Formula	Case	Theory	Remark	Result
dehydrated amorphous SiO2 surface exposing strained silicon atoms and bearing 1.4 free OH groups per square nanometer	C atom (in C2H8NSi; bonded to 3 H and N; one of 2 alike) of reacted SiH3(NMe2) (split into C2H8NSi (on O) and H (on Si)), coverage 0.69 × 10¹⁴ cm⁻²	r2SCAN ΔSCF on r2SCAN+rVV10 geometries	not checked against measurements; one small patch, and a learned potential made the glass; the surface is metastable, as it has a lower form; other products may be lower	core-level C 1s binding-energy shift (relative to C bonded to 3 H and N in gaseous SiH3(NMe2)) -0.20 eV; initial-state part of the C 1s shift (relative to C bonded to 3 H and N in gaseous SiH3(NMe2)) 0.56 eV; final-state (screening) part of the C 1s shift (relative to C bonded to 3 H and N in gaseous SiH3(NMe2)) -0.76 eV
SiO2/4H-SiC(11-20) structure after nitridation	C atom (bonded to 1 C at 1.65 Å and 3 Si at 1.92 to 1.94 Å; bonded to the added C; 7.0 Å into the 4H-SiC from the other interface) at C on Si's site (charge 0; 6.8 Å into the 4H-SiC from the interface) in a stack	HSE06 ΔSCF	atoms' shifts narrowly missed their lab check; one small model of the interface	change in the same atom's C 1s binding energy on introducing the defect 0.69 eV
hydroxylated monoclinic HfO2(-111), with 2.3 terminal OH and 2.3 bridging OH per nm²	C atom (bonded to 3 H and C; one of 3 alike) of intact adsorbed tBuCOOH, coverage 0.76 per nm²	HSE06 ΔSCF on r2SCAN+rVV10 geometries	not checked against measurements; at best metastable, as a reacted form is lower	core-level C 1s binding-energy shift (relative to C bonded to 3 H and C in gaseous tBuCOOH, a mean over 3 such atoms) -0.65 eV
monoclinic ZrO2	C–Y complex (C(O)–Y(Zr)), charge +3, on the O site with 3 Zr at 2.05 to 2.16 Å, atom: C with 2 O at 1.30 to 1.33 Å and 2 Zr at 2.45 to 2.62 Å, part of the defect	HSE06 ΔSCF on r2SCAN geometries	such values missed their lab check	C 1s core-level binding energy shift relative to interstitial C in charge state +4 -3.23 eV
(10-10)-oriented β-Si3N4 with surface concentrations of 4.5 × 10¹⁴ NH2/cm² and 4.5 × 10¹⁴ NH/cm²	C atom (in C6H18HfN3; bonded to 3 H and N; one of 6 alike) of the adsorbed product of the step N-H* + Hf(NMe2)4 → N-Hf(NMe2)3* + HNMe2, coverage 0.76 × 10¹⁴ cm⁻²	r2SCAN ΔSCF on r2SCAN+rVV10 geometries	not checked against measurements; the product may have lower forms	C 1s core-level shift (CLS) vs. C bonded to 3 H and N in gas-phase TDMAH, averaged over 8 such atoms -1.46 eV; ground-state (initial-state) contribution to the C 1s binding-energy shift relative to C bonded to 3 H and N in gaseous Hf(NMe2)4, averaged over 8 such atoms -0.46 eV; ΔBE_final(C 1s) vs. gas-phase TDMAHf, C with 3 H and N neighbours, mean over 8 such atoms -1.00 eV
Ir(111) (clean surface)	C atom (in C4H10AlO; bonded to H, O and 2 C) of the adsorbed product of the step AlMe2(OiPr) → AlMe(OiPr)* + Me*, coverage 0.98 × 10¹⁴ cm⁻²	PBEsol ΔSCF on r2SCAN+rVV10 geometries	not checked against measurements; the product may have lower forms	core-level C 1s binding-energy shift (relative to C bonded to H, O and 2 C in gaseous AlMe2(OiPr), after adding the adsorbate-free surface's work function) -0.63 eV
amorphous Al2O3 with 7.2 OH groups/nm²	C atom (in a molecule with no bond to the surface; bonded to 3 H and Pt; one of 3 alike) of intact adsorbed Pt(MeCp)Me3, coverage 0.90 × 10¹⁴ cm⁻²	PBEsol ΔSCF on r2SCAN+rVV10 geometries	not checked against measurements; one small patch, and a learned potential made the glass; the surface is metastable, as it has a lower form	core-level C 1s binding-energy shift (relative to C bonded to 3 H and Pt in gaseous Pt(MeCp)Me3) -0.61 eV